Calculated properties

CHf2MoN2 in P3m1, #156, -1% (0001) biaxial strain by PBE+rVV10L => D(E) averaged from about 0.2 eV below to about 0.2 eV above EF 0.343 states/eV per atom, elastic strain energy 3.263 meV/atom, mean biaxial stress (tension positive) -4.572 GPa
HfNbC2 in P4/mmm by AM05 => D(E) averaged from about 0.2 eV below to about 0.2 eV above EF 0.295 states/eV per atom, average vF 7.071 10⁵ m/s, arithmetic mean of the Voigt and Reuss shear moduli 215.9 GPa, Young's modulus E in the Hill approximation 518.9 GPa, elastic stiffness c11 558.2 GPa, elastic stiffness c12 193.8 GPa
N4NbTa2V in P3m1, #156, pressurized to 4.5 GPa by r2SCAN+rVV10 => D(E) averaged from about 0.2 eV below to about 0.2 eV above EF 0.300 states/eV per atom
C4NbSi2Ti in P3m1, #156, -2.4% (0001) biaxial strain, out-of-plane dimension fixed by DFT-PBEsol => D(E) averaged from about 0.2 eV below to about 0.2 eV above EF 0.309 states/eV per atom, mean biaxial stress (tension positive) -12.56 GPa
ReS4Ti in P-6m2, #187, pressurized to 1.5 GPa by DFT-PBEsol => D(E) averaged from about 0.2 eV below to about 0.2 eV above EF 0.748 states/eV per atom, largest single-site spin moment (m_max) 0.000 μB
ordered GaAs0.5Sb0.5 in Pmm2, #25 by WC (remark: doubtful) => D(E) averaged from about 0.2 eV below to about 0.2 eV above EF 0.357 states/eV per atom, average vF 10.41 10⁵ m/s
CGeSi4Sn2 in Cm, #8, -0.75% (001) biaxial strain by DFT-r2SCAN => D(E) averaged from about 0.2 eV below to about 0.2 eV above EF 0.082 states/eV per atom, elastic strain energy 1.328 meV/atom, mean biaxial stress (tension positive) -1.297 GPa
GeNiPtSi in Pm, #6 by DFT-PBEsol => D(E) averaged from about 0.2 eV below to about 0.2 eV above EF 0.356 states/eV per atom